{"formula": "AlBa₂BiO₆", "sg": "Fm-3m", "case": "tungsten at the bismuth position (WBi), 1 in 4", "xc": "DFT-r2SCAN", "a-axis lattice constant [angstrom]": 8.135, "mean dopant-site bond length (CN = 6) [angstrom]": 1.946, "relative change in volume per atom [%]": 0.145}